| compound | system | functional | remark | result |
|---|---|---|---|---|
| amorphous In-Ga-Zn-O (In:Ga:Zn = 3:1:1) | O atom (bonded to 3 In and 1 Zn; 2.76 Å from the defect) at an O vacancy (charge +2; the missing O was bonded to 3 In; nearest metals In at 2.2 Å, In at 2.5 Å, In at 3.1 Å, Ga at 3.5 Å and In at 3.5 Å) | r2SCAN | such values missed their lab check; a learned potential made the glass | ¹⁷O NMR quadrupolar coupling parameter C_Q 3.77 MHz; quadrupolar asymmetry 0.26 |
| amorphous In-Zn oxide (In:Zn = 2:1) | O atom (of a hydroxyl; neighbours In at 2.19 Å (which has 6 O), In at 2.22 Å (6 O), In at 2.25 Å (6 O); H at 1.012 Å; 1.01 Å from the defect) at interstitial H (charge +1; as a hydroxyl; nearest metals In at 2.6 Å, In at 2.7 Å, In at 2.8 Å, In at 2.9 Å and In at 3.0 Å) | r2SCAN | such values missed their lab check; a learned potential made the glass | ¹⁷O NMR quadrupolar coupling parameter C_Q -4.23 MHz; quadrupolar asymmetry 0.26 |
| amorphous In-Ga-Zn-O (In:Ga:Zn = 3:1:2) | O atom (bonded to 2 In and 1 Ga; 3.63 Å from the defect) at interstitial H (charge -1; as a hydroxyl; nearest metals In at 2.5 Å, In at 2.6 Å, Zn at 2.6 Å, Zn at 2.7 Å and Zn at 2.7 Å) | HSE06 on r²SCAN geometries | such values missed their lab check; a learned potential made the glass; metals trap two of the electrons, and in HSE06 such forms are almost never as stable as charge +1; includes a lasting rearrangement of the glass | ¹⁷O NMR quadrupolar coupling parameter C_Q 5.25 MHz |
| amorphous In-Ga-Zn-O (In:Ga:Zn = 1:3:2) | O atom (bonded to 2 Ga and 1 Zn; 3.65 Å from the defect) at an O vacancy (charge +2; the missing O was bonded to 2 In and 1 Ga; nearest metals In at 2.2 Å, Ga at 2.8 Å, In at 3.0 Å, Zn at 3.2 Å and Ga at 3.3 Å) | HSE06 on r²SCAN geometries | such values missed their lab check; a learned potential made the glass | ¹⁷O NMR quadrupolar coupling parameter C_Q 5.64 MHz |